DFT results

When the titanium-nitrogen pair (Ti_Hf–N_O) in monoclinic HfO2 (P21/c, no. 14) (charge +2, spin 1/2, on the O site with 3 Hf at a mean 2.08 Å, about C1 symmetry, nucleus: Hf with 6 O at 2.04 to 2.23 Å and 1 N at 2.34 Å, 2.34 Å from the atom with the most spin) is calculated with PBEsol on HSE06 geometries, the spin density integrated over the atom's Voronoi cell is -0.002 electrons.
When Ga on Si's site next to Mg on Si's site in 4H-SiC (P63mc) (4H polytype, charge -1, spin 1, on the hexagonal site of Si and the quasi-cubic site of Si, about C1 symmetry, nucleus: Si with 4 C at 1.85 to 1.89 Å, 3.76 Å from the atom with the most spin) is calculated with HSE06 (remark: the ground state is unsure), the spin density integrated over the atom's Voronoi cell is 0.002 electrons, the net s-electron spin within the atom's projector augmented-wave sphere is -0.003 electrons, the integrated p spin density inside the atomic PAW sphere is -0.006 electrons and the integrated d spin density inside the atomic PAW sphere is 0.010 electrons.